{"formula": "barium iron cobalt oxide BaFeCoO6", "sg": "P312", "case": "at a pressure of 1.5 GPa", "xc": "DFT (r2SCAN)", "shear modulus (Hill average) [GPa]": 43.39, "Young's modulus (Hill average) [GPa]": 115.8, "elastic constant C11 [GPa]": 209.0, "elastic constant C12 [GPa]": 98.06, "elastic constant C13 [GPa]": 75.57, "elastic constant C33 [GPa]": 153.1}
{"formula": "AgCuAuI2Br2", "sg": "Aem2", "xc": "PET-OMat-S (machine-learned potential)", "shear modulus (Hill average) [GPa]": 4.52, "Young's modulus (Hill average) [GPa]": 12.27, "highest zone-centre vibration of the computed cell [cm⁻¹]": 168.0, "energy relative to the C2 order [meV/atom]": 1.683, "Poisson's ratio (Hill average)": 0.359, "longitudinal speed of sound in a polycrystal [km/s]": 1.890}
{"formula": "Pb5CdS2Se4", "sg": "P1", "xc": "PET-MAD-S 1.6 (machine-learned potential)", "shear modulus (Hill average) [GPa]": 20.89, "Young's modulus (Hill average) [GPa]": 53.51, "Poisson's ratio (Hill average)": 0.281, "longitudinal speed of sound in a polycrystal [km/s]": 3.001, "transverse speed of sound in a polycrystal [km/s]": 1.657, "elastic Debye temperature [K]": 181.4}
{"formula": "intermetallic BaNiSn2", "sg": "Cmcm", "xc": "SevenNet-l3i5 (machine-learned potential)", "shear modulus (Hill average) [GPa]": 15.16, "Young's modulus (Hill average) [GPa]": 41.12, "Poisson's ratio (Hill average)": 0.356, "longitudinal speed of sound in a polycrystal [km/s]": 3.182, "transverse speed of sound in a polycrystal [km/s]": 1.505, "elastic Debye temperature [K]": 168.3}